Computed values

rhombohedral Li<sub>2</sub>Cr<sub>2</sub>CO<sub>2</sub> [R-3m, #166] | r²SCAN | volume per atom 9 Å³/atom
cubic Zn<sub>4</sub>P<sub>6</sub>N<sub>12</sub>Te [I-43m, #217] | r²SCAN | volume per atom 12 Å³/atom
orthorhombic NdRhCuGe<sub>2</sub> [Cmme, #67] | r²SCAN | formation energy from the elements -0.8 eV per atom
tetragonal GdNiBC [P4/nmm, #129] | r²SCAN | volume per atom 12 Å³/atom
orthorhombic CaThZr<sub>2</sub>Sb<sub>2</sub> [Pmma, #51] | r²SCAN+rVV10 | formation energy from the elements -0.8 eV per atom
Hg point defect in the GaN host | HSE06 configuration-coordinate curves (equal parabolas), with PBE+U band edges corrected to HSE06 | E<sub>b</sub> (hole capture) 0.644 eV
MnRhAs [P-62m] | r²SCAN | magnetic moment per atom 0.0 μB per atom
orthorhombic Dy<sub>2</sub>Ni<sub>3</sub>B<sub>6</sub> [Cmmm, #65], (221) slab | RPBE | carbon adsorption energy calculated with the RPBE functional 1.57 eV | oxygen adsorption energy calculated with the RPBE functional -1.20 eV | RPBE adsorption energy difference E<sub>ads</sub>(C) − E<sub>ads</sub>(O) 2.77 eV
rhombohedral La(SO<sub>4</sub>)Br [R3m, #160] | r²SCAN+D3 | ρ 4.35 g/cc | ΔE vs. competing phases 127 meV atom⁻¹
Na2Mg2Hf6Tc5 [I4/mmm], (001) surface | r²SCAN+rVV10 | E<sub>surf</sub> 0.3 J/m^2
monoclinic Ca<sub>2</sub>YF<sub>7</sub> [C2, #5] | r²SCAN+rVV10 | volume per atom 12 Å³/atom
hBN with C on B(0,0) B(1,1) N(-1,-1) N(0,0) N(1,1) and O on N(-1,0) at (+1.7, +1.7)% strain | ΔSCF with r²SCAN | triplet energy E<sub>T</sub> 2.48 eV
trigonal dichromium nitride (Cr<sub>2</sub>N) [P-31m, #162] | r²SCAN | ρ 6.26 g/cc | ΔE vs. competing phases 187 meV atom⁻¹ | cohesive energy 4.31 eV per atom | density of states at the Fermi level 0.48 per eV per atom; vs lab value: density = 6.51 g/cm³ (hexagonal, theoretical), cohesive energy = 4.78 eV per atom (hexagonal, atomization enthalpy at 298 K, thermochemical cycle)
rhombohedral EuSiF<sub>6</sub> [R-3m, #166] | r²SCAN, with faces that a learned potential relaxed and DFT didn't | energy of formation of a 5 nm nanocrystal based on surface slabs optimised with an ML potential instead of DFT -3.701 eV per atom
Ir5Th4Ba [No. 63] | GGA-PBE | magnetic moment per atom 0.0 μB per atom
tetragonal Rh<sub>3</sub>In<sub>2</sub>Ge<sub>5</sub> [I4/mmm, #139] | r²SCAN | formation energy from the elements -0.4 eV per atom
tetragonal BaO2 [I4/mmm], (001) surface | r²SCAN+rVV10 | VBM depth below vacuum 4.6 eV
orthorhombic BiSb<sub>3</sub>Se<sub>6</sub> [Pmn2<sub>1</sub>, #31] | r²SCAN+rVV10 | volume per atom 28 Å³/atom
Hg in a 400 nm Ga<sub>16</sub>In<sub>20</sub>N<sub>36</sub> layer doped at 1 × 10¹⁸ cm⁻³ | HSE06 with charge correction, band edges from PBE+U corrected to HSE06 | level position in the gap, E<sub>t</sub> − E<sub>VBM</sub> 0.7062 eV
rhombohedral CdAl<sub>2</sub>O(BO<sub>3</sub>)<sub>2</sub> [R32, #155] | r²SCAN+rVV10 | ρ 3.28 g/cc | ΔE vs. competing phases 54 meV atom⁻¹ | cohesive energy 6.14 eV per atom
RbLaPt4 [Pmma], (001) surface | r²SCAN+rVV10 | E<sub>surf</sub> 0.9 J/m^2
tetragonal uranium oxytelluride (UOTe) [P4/nmm, #129] | r²SCAN | formation energy from the elements -2.4 eV per atom
tetragonal K<sub>2</sub>Ac<sub>2</sub>Bi<sub>2</sub>O [I4/mmm, #139] | r²SCAN+rVV10 | volume per atom 36 Å³/atom
monoclinic Ca<sub>2</sub>P<sub>2</sub>S<sub>6</sub> [P2<sub>1</sub>/c, #14] | r²SCAN | formation energy from the elements -1.2 eV per atom